Computed values

tetragonal Ni3P(110)/rhombohedral Bi2Te2Se(0001) junction | r²SCAN+rVV10 (remark: this method failed a lab check: work of separation) | work of interfacial separation: 0.83 J m-2
rhombohedral RbLaO2(10-14)/orthorhombic Sr2Ge(001) junction | r²SCAN+rVV10 | work of interfacial separation: 0.59 J m-2 | shortest interfacial contact distance: 2.41 Å | interface dipole potential step ΔV: -1.06 eV